DFT results

Within PBEsol, rhombohedral GaSb (gallium antimonide) (space group R3̄m, rhombohedral) is found to have a volume of 28.8 Å³/atom.

trigonal Ga₂In₂As₃Sb (space group P3m1, trigonal) (-1% biaxial strain in the (0001) plane) was studied in rev-vdW-DF2, where its volume equals 27.3 Å³/atom.

trigonal MgRbSbI₆ (space group P312, trigonal) (at 2 GPa) was studied in PET-OMAD-S (machine-learned potential), where its volume equals 38.6 Å³/atom.

Within r2SCAN, rhombohedral SrCaPt₃Zn intermetallic (space group R3m, rhombohedral) (at 15 GPa) is found to have a volume of 17.2 Å³/atom.